First-principles data

Calculations on O4SiTi (F-43m, #216) with DFT (PBEsol) yield a polycrystalline shear modulus in the Voigt-Reuss-Hill approximation of 25.66 GPa, an aggregate Young's modulus Y (VRH) of 71.69 GPa, a C11 of 138.6 GPa, a C12 of 104.6 GPa and a C44 of 33.86 GPa.